According to HISS, an O vacancy with 2 La in place of 2 Hf beside it near the interface of monoclinic HfO2(001) on amorphous SiO2 (at a depth of 0.7 Å in monoclinic HfO$_{2}$ from interface 1) (remark: one site in one model; a metastable level in HSE06; the same calculation in HSE06 missed its lab check) has a (+2/+1) charge transition level above the VBM of monoclinic HfO$_{2}$ of 1.31 eV and a (+1/0) charge transition level above the VBM of monoclinic HfO$_{2}$ of 0.69 eV.